Calculated properties

Q: What does HSE06 on r2SCAN geometries give for a Zn atom (neighbours O at 1.80, 1.92 and 2.01 Å; nearest metal Ga at 3.08 Å; 2.19 Å from the defect) at an O vacancy holding one H (charge 0; as H on metal; the missing O was bonded to 2 In and 1 Ga; nearest metals In at 2.0 Å, Zn at 2.2 Å, Zn at 2.6 Å, Zn at 2.7 Å and Ga at 2.9 Å) in non-crystalline InGaZnO$_{4}$ formed by cooling at 270 kelvin per picosecond (remark: a learned potential made the glass; it may ionize in a larger cell)?
A: The N$_{s}$↑ − N$_{s}$↓ in the atom's PAW sphere is 0.000 electrons, the p-projected spin density integrated over the atomic PAW sphere is 0.004 electrons and the n$_{d}$↑ − n$_{d}$↓ in the atom's PAW sphere is 0.006 electrons.

Q: What does CCSD(T) with measured sublimation enthalpies give for the reaction RuOF4(g) + 3 CH3OH(g) → Ru(s) + 2 CF2O(g) + CO2(g) + 6 H2(g)?
A: The ΔH$_{r}$ at 298 K is -2.86 eV.

Task: estimate the HSE06 result for Mo$_{\mathrm{Hf}}$ in monoclinic hafnium(IV) oxide [P2$_{1}$/c] (charge +1, spin 1/2, about C1 symmetry, nucleus: O with 1 Mo at 1.89 Å and 2 Hf at 2.16 to 2.20 Å, 1.89 Å from the atom with the most spin).
Answer: ¹⁷O isotropic hyperfine coupling constant 3.53 MHz, ¹⁷O anisotropic hfi parameter (A∥ − a)/2 -7.42 MHz, ¹⁷O NQCC 3.10 MHz, EFG asymmetry parameter η 0.66, net unpaired spin inside the atomic Voronoi polyhedron 0.024 electrons and p-projected spin magnetization within the atom's PAW sphere 0.001 electrons

Q: What does one-shot HSE06 on r2SCAN+rVV10 orbitals and geometries give for a polar o-phase (Pca21) ZrO$_{2}$ (010) film with 4 layers of metal ions and vacuum on both sides (polar axis along c, clean surfaces) (remark: not checked against measurements)?
A: The E$_{surf}$ (mean of both faces) is 1.73 J/m2, the energy above the bulk monoclinic (P21/c) polymorph is 785.4 meV per cation and the energy of the uncleaved crystal above the bulk monoclinic phase (space group P21/c) is 62.4 meV per cation.

Q: What does rev-vdW-DF2 give for adsorbed TiI₄ on the Al-terminated γ-TiAl(110) surface (remark: this method missed its lab check on binding energies; an adsorbed state has a lower form, perhaps behind a barrier)?
A: The harmonic-oscillator adsorption free energy at 10 Pa, 200 °C is 0.32 eV, the harmonic-oscillator adsorption free energy at 10 Pa, 300 °C is 0.58 eV and the harmonic-oscillator adsorption free energy at 10 Pa, 400 °C is 0.84 eV.

Task: estimate the optB88-vdW//r2SCAN+rVV10 result for an inhibitor layer of dichlorodimethylsilane (bound by SiMe2Cl2 → SiC2H6Cl* + Cl*) on TiN (100), bare (surface cell area 1.78 nm²) (remark: r2SCAN+rVV10 missed its lab check on layers' densities and losses; its electronic state is in doubt).
Answer: saturation uptake per unit area, until sites run out or further molecules gain over 0.5 eV less than the first 1.7 molecules per nm²

Task: estimate the r²SCAN result for the (Al$_{\mathrm{Si}}$ + Au$_{\mathrm{Si}}$) complex in Si (elemental silicon) (M$_{tot}$ = 1 μ_B at q = +1, M$_{tot}$ = 2 μ_B at q = 0) (remark: the spin is unsure; the carrier changes its orbital on the way; depends on the cell's size; such barriers missed their lab check, and real ones can be far lower).
Answer: Marcus barrier height for hole trapping at the defect with charge 0 0.02 eV

Task: estimate the r²SCAN result for non-polar orthorhombic Hf$_{0.5}$Zr$_{0.5}$O$_{2}$ (space group Pbcn) doped with 6.25 cat.% Ce (Hf$_{15}$Zr$_{15}$Ce$_{2}$O$_{64}$ SQS supercell, one configuration, matched to the polar phase's (001) plane at -1% biaxial strain, own lowest-energy orientation) (remark: not checked against measurements).
Answer: minimum pseudocubic lattice parameter 5.028 Å, second-longest pseudocubic lattice parameter 5.233 Å and longest pseudocubic lattice constant 5.695 Å

Task: estimate the binary-encounter-Bethe (BEB) theory on Hartree-Fock orbitals with an ωB97M-V threshold result for gaseous SiH3(NSi2H6) (name: trisilylamine (TSA)) (remark: not checked against measurements).
Answer: σ$_{ion}$ (total, electron impact, 10 eV) 0.0371 Å², σ$_{ion}$ (total, electron impact, 12 eV) 0.328 Å², σ$_{ion}$ (total, electron impact, 15 eV) 1.63 Å², σ$_{ion}$ (total, electron impact, 20 eV) 5.09 Å², σ$_{ion}$ (total, electron impact, 30 eV) 10.0 Å² and σ$_{ion}$ (total, electron impact, 50 eV) 13.4 Å²

Q: What does rev-vdW-DF2 give for CH2N adsorbed on Si-terminated ZrSi2(021) (axes c < a < b)?
A: The minimum adsorbate–surface C–Zr distance is 2.53 Å, the minimum adsorbate–surface N–Si distance is 1.79 Å, the minimum adsorbate–surface N–Zr distance is 2.29 Å, the longest C-H bond length in the adsorbate is 1.10 Å and the carbon–nitrogen bond length in the adsorbate is 1.37 Å.

Q: What does B2GP-PLYP-D3(BJ)//ωB97X-D3(BJ) give for the gas-phase dissociative electron attachment e⁻ + CoCl2(tmeda) → CoCl2⁻ + tmeda (tmeda: tetramethylethylenediamine) (remark: not checked against measurements; spin-contaminated)?
A: The reaction threshold energy from thermochemistry at 0 K is -0.29 eV.

Task: estimate the LAK on r2SCAN geometries result for Si (Fd-3m) doped with 1.85 at.% substitutional Ga (9.2×10²⁰ cm⁻³) (periodic dopants in charge state q = 0, undoped lattice parameters from r2SCAN, w/o SOC) (remark: not checked against measurements).
Answer: band velocity at the Fermi surface normalized to the undoped band's (corrected for the dopant array's band folding) 0.98, spectral weight of the unfolded band at the Fermi surface 85 %, site-projected band weight on Ga (Fermi surface) 9.0 % and contribution of the replaced host atom to the band at the Fermi surface before doping 1.9 %